r²SCAN+rVV10, with independent particles gives NaCu4As2 in R-3m, rhombohedral a 248 nm k value of the film of 1.94 and a n_film(248 nm) of 1.93.
r²SCAN, with independent particles predicts that B2 FeCo in Pm-3m has a 248 nm k value of the film of 2.44 and a n_film(248 nm) of 0.92.
r²SCAN+U with the gap of HSE06, with independent particles gives Ba2SrY2Cu2PtO10 in C2/m, monoclinic a 248 nm k value of the film of 0.20 and a n_film(248 nm) of 2.39.
r²SCAN, with independent particles gives fct CoPt a 248 nm k value of the film of 2.32 and a n_film(248 nm) of 1.41.
r²SCAN, with independent particles gives Fe2Pd5 in C2/c, monoclinic a 248 nm k value of the film of 2.23 and a n_film(248 nm) of 1.27.
r²SCAN, with independent particles predicts that LaY3Pt3Ag in Pmm2, orthorhombic has a 248 nm k value of the film of 2.09 and a n_film(248 nm) of 1.81.
r²SCAN+rVV10 with the gap of HSE06, with independent particles predicts that Ba5Bi3O in I4/mcm, tetragonal has a 248 nm k value of the film of 1.81 and a n_film(248 nm) of 1.72.
r²SCAN, with independent particles predicts that LuCu4Al8 in I4/mmm has a 248 nm k value of the film of 2.75 and a n_film(248 nm) of 1.15.
r²SCAN, with independent particles predicts that MgTi2O4 in R3m, rhombohedral has a 248 nm k value of the film of 0.27 and a n_film(248 nm) of 2.37.
r²SCAN+U with the gap of HSE06, with independent particles predicts that Fe11Ti5O24 in P1, triclinic has a 248 nm k value of the film of 1.08 and a n_film(248 nm) of 2.46.
r²SCAN+rVV10, with independent particles predicts that Bi3Se2 in R-3m, rhombohedral has a 248 nm k value of the film of 2.38 and a n_film(248 nm) of 0.77.
r²SCAN, with independent particles predicts that YAgSi in P-62m, hexagonal has a 248 nm k value of the film of 2.17 and a n_film(248 nm) of 1.69.